Computed values

- rhombohedral Ga<sub>8</sub>PAs<sub>6</sub>Sb [R3m]: DFT-r2SCAN formation energy from the elements -0.41 eV atom⁻¹
- orthorhombic NbCo<sub>2</sub> [Immm]: RPA@PBEsol (remark: doubtful: it includes the strain energy of another functional's geometry) formation energy from the elements 0.05 eV atom⁻¹; vs observed: NbCo2 (Fd-3m): formation enthalpy = -13.7 kcal/mol (298 K)